{"formula": "SnNbHf", "sg": "I4/mmm, tetragonal", "xc": "vdW-DF-cx", "N(E) within ~0.2 eV of EF [states/eV per atom]": 0.535}
{"formula": "SnIn4 (101)", "sg": "P4/nbm, tetragonal", "case": "film thickness 9.2 Å", "xc": "HSE06", "N(E) within ~0.2 eV of EF [states/eV per atom]": 0.344}
{"formula": "TlInSe", "case": "(100) film, about 11 Å thick (on the ordered crystal's own axes), with Ag for the outermost Tl", "xc": "PBEsol", "electron affinity (EA) [eV]": 3.94}
{"formula": "Ru2Sr3LiO9", "sg": "P-3, trigonal", "case": "Sr-site Ba (BaSr) (site 1 of 2), substituted fraction x = 1/9", "xc": "PBEsol", "N(E) within ~0.4 eV of EF [states/eV per atom]": 0.558}